DFT results

Formula	Space group	System	Functional	Result	experiment
Mg6RhPt5	Cmmm	ε_[010] = -3%, uniaxial	r2SCAN	lattice constant a 4.276 Å; lattice constant b 12.60 Å; lattice constant c 6.775 Å; density 11.14 g/cm³; mean distance to the nearest neighbour 2.686 Å; shortest distance from Mg to its first shell of neighbours 2.676 Å	-
β-NaFeO2-type zinc germanium nitride	-	uniaxial ε_[001] = +2%, ε⊥ = 0	mBJ	calculated smallest direct gap 2.784 eV	unstrained ZnGeN2 (orthorhombic, Pna21): band gap 3.3 eV
rock-salt plutonium monoantimonide	-	-	HSE06	calculated band gap 0.00 eV	-
double perovskite LiLa2RuO6	-	-	TASK	calculated band gap 1.23 eV	-
RuNi5	Amm2	(010)-plane biaxial strain: +3.6%	HSE06	calculated band gap 0.00 eV	-
Fe3Ge	Pm-3m	-	LDA	magnetic moment 1.57 μB per atom	saturation moment per atom 1.65 μB (cubic L1_2 (ε1), 0 K)
BaInCuTe2Se	Cmc21	-	PET-OMat-S (machine-learned potential)	volume 29.7 Å³ per atom	-
WSb4	C2/c	-	r2SCAN	formation energy 0.31 eV per atom	-